Computed values

r²SCAN predicts that the Zr-Cu-Al compound Zr₅CuAl₂ (Pbam) has an Al quadrupolar coupling magnitude of 3.69 MHz and a highest-frequency Al NQR line of 1.11 MHz.
r²SCAN+U predicts that wolframite-type manganese molybdate has a Mo quadrupolar coupling magnitude of 4.56 MHz and a highest-frequency Mo NQR line of 1.22 MHz.
r²SCAN+rVV10 gives SrPb₂(BO₃)₂ (P3̄) an O quadrupolar coupling magnitude of 3.92 MHz and a highest-frequency O NQR line of 1.05 MHz.
r²SCAN predicts that the Nb-Pd-Al compound Nb₂PdAl (P4/mmm) has a Pd quadrupolar coupling magnitude of 103 MHz, a highest-frequency Pd NQR line of 30.8 MHz, an aluminum electric field gradient (V_zz) of -1.99 ×10²¹ V/m², an asymmetry parameter of the electric field gradient at Al of 0.00, an Al quadrupolar coupling magnitude of 7.05 MHz and a highest-frequency Al NQR line of 2.11 MHz.
r²SCAN gives the barium calcium silicide BaCaSi (P4/nmm) a Ca quadrupolar coupling magnitude of 0.782 MHz, a highest-frequency Ca NQR line of 0.168 MHz, a silicon electric field gradient (V_zz) of 0.39 ×10²¹ V/m² and an asymmetry parameter of the electric field gradient at Si of 0.00.
r²SCAN+rVV10 predicts that barium sulphide (P6₃/mmc) has a S quadrupolar coupling magnitude of 1.22 MHz and a highest-frequency S NQR line of 0.612 MHz.
r²SCAN predicts that the Sc-Zr-Mn-Co compound ScZrMnCo₃ (R3m) has a Zr quadrupolar coupling magnitude of 9.91 MHz, a highest-frequency Zr NQR line of 2.97 MHz, a manganese electric field gradient (V_zz) of -4.00 ×10²¹ V/m², an asymmetry parameter of the electric field gradient at Mn of 0.00, a Mn quadrupolar coupling magnitude of 31.9 MHz and a highest-frequency Mn NQR line of 9.58 MHz.
r²SCAN predicts that the Sc-Co-Al compound ScCoAl (Pnma) has a Co quadrupolar coupling magnitude of 22.2 MHz, a highest-frequency Co NQR line of 4.59 MHz, an aluminum electric field gradient (V_zz) of 2.37 ×10²¹ V/m², an asymmetry parameter of the electric field gradient at Al of 0.21, an Al quadrupolar coupling magnitude of 8.42 MHz and a highest-frequency Al NQR line of 2.50 MHz.
r²SCAN predicts that stannite Cu2MnSnS4 (I-42m) has a S quadrupolar coupling magnitude of 18.9 MHz and a highest-frequency S NQR line of 9.47 MHz.
r²SCAN gives the cobalt manganese germanide Co₂MnGe (P4/mmm) a Mn quadrupolar coupling magnitude of 33.9 MHz, a highest-frequency Mn NQR line of 10.2 MHz, a germanium electric field gradient (V_zz) of 5.04 ×10²¹ V/m², an asymmetry parameter of the electric field gradient at Ge of 0.00, a Ge quadrupolar coupling magnitude of 23.9 MHz and a highest-frequency Ge NQR line of 3.98 MHz.
r²SCAN predicts that the Ca-Cu-Zn compound Ca₈CuZn₂ (Cm) has a Zn quadrupolar coupling magnitude of 5.20 MHz and a highest-frequency Zn NQR line of 1.51 MHz.
r²SCAN+rVV10 predicts that C₁₁H₁₁NO₄S (P1̄) has a S quadrupolar coupling magnitude of 5.89 MHz and a highest-frequency S NQR line of 2.95 MHz.